{"compound": "MnIr₂Al", "space_group": "P4/mmm", "method": "r2SCAN", "net magnetic moment μ [μB/atom]": 1.00}
{"compound": "SnPb₇Se₄Te₄", "space_group": "Pm", "method": "HSE06", "calculated lowest direct band-gap energy E_dir [eV]": 0.718}
{"compound": "VZrPtS₆", "space_group": "P3m1", "system": "with the lattice vectors of HfZrPtS₆", "method": "N12", "density of states within about 0.2 eV of the Fermi energy [states/eV per atom]": 0.412, "spin polarisation in the vicinity of the Fermi level [%]": 80.12, "largest local magnetic moment (spin contribution) [μB]": 1.210}
{"compound": "Sr₂CuF₆", "space_group": "Cmce", "system": "under uniaxial strain of -0.5% in the [100] direction", "method": "r2SCAN", "largest local magnetic moment (spin contribution) [μB]": 0.749, "ΔE vs. the undeformed cell [meV atom⁻¹]": 0.150, "σ (uniaxial, tension positive) [GPa]": -0.497}
{"compound": "MnPd₄Pt", "space_group": "C2/m", "system": "+2% equibiaxial strain in (001)", "method": "PBEsol", "lattice parameter a [Å]": 4.834, "unit-cell edge length b [Å]": 8.358, "cell parameter along the c axis [Å]": 4.681, "mass density [g/cm³]": 12.64, "mean nearest-neighbor separation [Å]": 2.717, "shortest center-to-vertex distance in the Pt coordination polyhedron [Å]": 2.718}
{"compound": "CaMn2O8", "space_group": "P-3m1", "method": "HSE06+D3(BJ)", "calculated lowest direct band-gap energy E_dir [eV]": 2.938}
{"compound": "Ag₂Se₃", "space_group": "R3̄m", "method": "rVV10", "formation enthalpy [eV/atom]": 0.06}
{"compound": "antiperovskite Ca3SnO", "space_group": "Pm-3m", "system": "+0.75% biaxial strain in the (110) plane", "method": "OFR2", "remark": "doubtful: the gap is so narrow that the bands may be crossed or inverted", "calculated bandgap [eV]": 0.09}